Simulation summary

RPBE gives a TmPdGa2(010) slab [Cmcm, No. 63] a CH3 adsorption energy using the revised PBE functional of Hammer, Hansen and Nørskov of 0.79 eV, an adsorption energy of atomic carbon at the GGA-RPBE level of 2.26 eV and a RPBE adsorption energy difference ΔE_C − ΔE_CH3 of 1.48 eV.
RPBE gives a SmPt2Si2(100) slab [P4/nmm, No. 129] a CH3 adsorption energy using the revised PBE functional of Hammer, Hansen and Nørskov of 0.67 eV, an adsorption energy of atomic carbon at the GGA-RPBE level of 2.59 eV and a RPBE adsorption energy difference ΔE_C − ΔE_CH3 of 1.92 eV.